DFT results

delta-ZnCl2 (100), reaction Zn* + THF(g) → Zn(THF)* at a top Zn atom (originally bonded to 4 Cl), 1.82 nm² slab cell by HSE06-D3(BJ)//r²SCAN+rVV10 (remark: not checked against measurements) -> reaction energy of ligand uptake -0.64 eV
the reaction Ni(iPr-amd)2* → Ni(CH3CH(CH2)NC(CH3)NCH(CH3)CH3)(iPr-amd)* + H* on Al/Ni-terminated NiAl(110) precovered with 8.5 H per nm², 1.64 nm² cell, iPr-amd: N,N'-diisopropylacetamidinate by optB88-vdW//rev-vdW-DF2 (remark: the same calculation in rev-vdW-DF2 missed its lab check on clean surfaces' barriers; any barrier to entering the layer is left out) -> E_TS − E(gas-phase reactant) -0.11 eV
4H-SiC, titanium–vacancy complex (Ti_Si–Va_Si), 4H, charge state -2, S = 1, Si(h) and Si(k) sites, approx. Cs symmetry by HSE06 (remark: such values missed their lab check; not corrected for spin contamination; values under 150 MHz may be the supercell's) -> D_SS 1958 MHz, magnitude of the transverse zero-field splitting from dipolar spin-spin coupling alone 18 MHz
isolated slab with 5 metal-atom layers built from bulk P42/nmc HfO2 in the (100) orientation, indexed with a = 3.6 Å, b = 3.6 Å, c = 5.2 Å, no adsorbates by r²SCAN+rVV10 (remark: not checked against measurements; the k-mesh can miss a band edge) -> ionisation energy (mean of both faces) 5.39 eV, electron affinity averaged over both surfaces 1.69 eV, computed E_g (counting any surface states) 3.7 eV
amorphous In-Ga-Zn-O (In:Ga:Zn = 1:3:2), O atom (of a hydroxyl; neighbours Ga at 1.84 Å (which has 4 O), In at 2.17 Å (6 O); H at 0.997 Å; 1.0 Å from the defect) at interstitial H (charge +1; as a hydroxyl; nearest metals Zn at 2.4 Å, Ga at 2.4 Å, In at 2.7 Å, Zn at 3.1 Å and In at 3.1 Å) by r²SCAN with half a core hole (remark: such values missed their lab check; a learned potential made the glass) -> defect-induced shift of the same atom's O K-edge onset 1.79 eV, O K-edge absorption centroid shift relative to the same atom without the defect 1.52 eV
clean Ru(0001) surface, inhibitor layer of butylphosphonic acid (bound by BuPO3H2 → PC4H10O3* + ½ H2), inhibitor coverage 0.6 nm⁻² (molecules), 1.57 nm² cell by r²SCAN+rVV10 -> mean O-Ru bond length to the surface 2.10 Å, mean Q_Bader of a molecule's largest adsorbed fragment -0.60 e, change in cell dipole moment relative to the uninhibited surface, positive with the positive end outward 0.69 e Å
dried amorphous SiO2, with strained, exposed Si and 1.4 free OH per nm², methylsilane adsorbed, 1.45 nm² cell by transition-state theory on HSE06-D3(BJ)//r²SCAN+rVV10 (remark: not checked against measurements; one patch of a glass that a learned potential made; the slab has a lower form) -> Arrhenius activation energy for molecular desorption (250 °C) 0.41 eV, log10 of the first-order rate constant for molecular desorption in s⁻¹ at 150 °C 10.2, log10 of the first-order rate constant for molecular desorption in s⁻¹ at 250 °C 11.2, log10 of the first-order rate constant for molecular desorption in s⁻¹ at 350 °C 11.8, log10 of the first-order rate constant for molecular desorption in s⁻¹ at 450 °C 12.2
isolated system of one neutral potassium atom and one neutral copper atom, lowest state found, E(AB) − E(A) − E(B) by scalar-relativistic CCSD(T) (remark: not checked against measurements) -> interatomic potential at 1.1 Å 46.52 eV, interatomic potential at 1.2 Å 29.87 eV, interatomic potential at 1.3 Å 19.06 eV, interatomic potential at 1.4 Å 12.11 eV, interatomic potential at 1.5 Å 7.678 eV, interatomic potential at 1.6 Å 4.828 eV
RuAl (Pm-3m), stretched along [111] with all other stress components relaxed to a constant 8 GPa hydrostatic pressure, stress and strain in excess of their hydrostatic values by r2SCAN (remark: run without spin, though a magnetic state lies lower at the highest stress) -> smallest Christoffel matrix eigenvalue ρv² over all directions at 10% tensile strain 63.9 GPa, smallest Christoffel matrix eigenvalue ρv² over all directions at 12.5% tensile strain 47.0 GPa
Ni2TaAl (Fm-3m), r2SCAN structure by LAK + Boltzmann transport with a constant mean free path (remark: the same calculation in r2SCAN missed its lab check; the lattice has imaginary phonons at 295 K in one or more functionals) -> ordinary low-field Hall coefficient R_H at 295 K (negative for electrons) 2.85 ×10⁻¹⁰ m³/C
a Si dangling bond (backed by two Si and one O) with added F near the interface of HfO2/SiO2 on Si(001), 0.6 Å into the Si from interface 1, the upper (001) face of Si against SiO2 by HSE06 (remark: one site in one model; shallow levels aren't counted; a lower structure may be missing) -> charge state of lowest formation energy over the whole Si band gap 0.00 e
H-covered GaN(0001), strained by +1.5% in its plane, reaction H* + H* → H2(g) (recombinative desorption) at two neighbouring top atoms (Ga-H and Ga-H), 3/4 ML H, 1.08 nm² supercell by r²SCAN+rVV10 (remark: not checked against measurements) -> reaction energy ΔE_r to the isolated products 2.38 eV, surface reaction energy excluding product desorption 2.16 eV, energy cost of desorbing the gaseous product from the surface 0.21 eV
1,3-cyclohexadiene on the Mo(111) surface, chd: 1,3-cyclohexadiene by rev-vdW-DF2 (remark: this method missed its lab check on binding energies) -> G_ads (harmonic), 10 Pa, 200 °C -1.18 eV, G_ads (harmonic), 10 Pa, 300 °C -0.90 eV, G_ads (harmonic), 10 Pa, 400 °C -0.62 eV
clean W(100) surface, one impact of a neutral 15 eV He atom, normally incident, aimed 1.16 Å from one top-layer W atom and 1.63 Å from another, substrate temperature 0 K, depths relative to the highest substrate atom, negative above it by r²SCAN molecular dynamics (remark: one trajectory, not a mean) -> nearest-neighbor distance of the projectile at t = 58.7 fs 3.67 Å
NbSi2(10-12) slab with one Br atom substituted at the Nb site 4.1 Å below its Si-terminated surface, structural relaxation displaces bromine from the site by BEEF-vdW on rescaled rev-vdW-DF2 geometries (remark: the same calculation in rev-vdW-DF2 missed its lab check on pure metals; a host atom moved far off its site) -> formation energy of substitutional Br on the Nb site relative to HBr(g) − 1/2 H2(g) and Nb(s) 6.14 eV
near-interface Si dangling bond with three N back-bonds at Si3N4 on both polar faces of Al0.25Ga0.75N, 5.1 Å into the amorphous Si3N4 from interface 2, the N face, (000-1), of Al0.25Ga0.75N against Si3N4, total charge 0, reaction: Si• + HF → Si-F + H by HSE06 (remark: one path at one site in one model; not checked against measurements) -> final-state energy relative to the isolated neutral dangling bond and gas-phase HF -0.33 eV, ΔE of reaction, isolated reactants to isolated products -0.54 eV
otherwise H-terminated Si(001)-(2×1), reaction SnH4(g) → SnH3* + H* (dissociative adsorption) at the two atoms of one dimer (bare Si and bare Si), in-plane supercell area 2.36 nm² by r²SCAN+rVV10 (remark: this method missed its lab check on barriers; a lower path may exist) -> forward reaction barrier from the adsorbed state 0.00 eV, energy of the transition state above the separated reactants -0.55 eV, energy barrier of the reverse step 2.16 eV
β-Si3N4, boron–silicon complex (B_Si–Si_N), charge +2, on the N site with 3 Si at 1.73 Å, atom: B with 3 N at 1.44 to 1.58 Å, part of the defect by r²SCAN ΔSCF (remark: such values missed their lab check, which had only other elements) -> B 1s binding energy minus that of boron substituting for silicon in charge state -1 1.91 eV, initial-state component of the B 1s XPS chemical shift, referenced to boron substituting for silicon in the -1 charge state 2.03 eV, core-hole screening contribution to the B 1s binding-energy shift with respect to substitutional B_Si with charge -1 -0.12 eV
Cu interstitial in hydrogenated amorphous silicon (a-Si:H, 10 at.% H), Fermi level in the centre of the gap by PBEsol on r²SCAN geometries (remark: not checked against measurements; a learned potential made the glass) -> ground-state charge state 1 e
isolated system of one neutral sodium atom and one neutral hafnium atom, energetically lowest electronic state obtained by scalar-relativistic r²SCAN -> energy of the HOMO with the atoms 1.2 Å apart -2.42 eV, energy of the HOMO with the atoms 1.3 Å apart -2.76 eV, energy of the HOMO with the atoms 1.4 Å apart -2.90 eV, energy of the HOMO with the atoms 1.5 Å apart -3.02 eV, energy of the HOMO with the atoms 1.6 Å apart -2.94 eV, energy of the HOMO with the atoms 1.8 Å apart -2.84 eV
SeCl2⁺ + Cl + 2e⁻ channel in electron ionization of gaseous SeCl3 by CCSD(T)//ωB97X-D3(BJ) (remark: not checked against measurements) -> thermochemical onset at 0 K 10.24 eV
isolated slab with 6 metal-atom layers built from bulk P21/c Hf0.5Zr0.5O2 in the (001) orientation, Hf and Zr ordered on alternate planes, bare 2×1 slab by r²SCAN+rVV10 (remark: not checked against measurements) -> average M–O_2c bond length at the lower-vacuum-level surface 2.03 Å, mean Bader charge on O atoms coordinated by 2 cations on the lower-vacuum-level face -1.28 e, average M–O_3c bond length at the lower-vacuum-level surface 2.06 Å, mean Bader charge on O atoms coordinated by 3 cations on the lower-vacuum-level face -1.28 e, average M–O_4c bond length at the lower-vacuum-level surface 2.24 Å, mean Bader charge on O atoms coordinated by 4 cations on the lower-vacuum-level face -1.37 e
wurtzite BeO (P63mc), phosphorus at an interstitial site (P_i) by r²SCAN with HSE06 band edges (remark: a lower state may be missing) -> zero-phonon line for electron capture in charge state +1 5.29 eV, reorganisation energy λ for electron capture by a centre of charge +1 3.78 eV, avg. phonon energy (e⁻ capture at q = +1) 63 meV, Huang–Rhys factor (lower bound) for electron capture in the +1 charge state 60.1, classical energy barrier to non-radiative electron capture by the defect in charge state +1 0.15 eV, emission linewidth at 300 K for electron capture by the +1 charge state 1.25 eV
gaseous MoCp2H2, name: bis(cyclopentadienyl)dihydridomolybdenum by r²SCAN-D4//ωB97X-D3(BJ) (remark: not checked against measurements) -> vertical IP 6.29 eV, adiabatic ionization energy 6.11 eV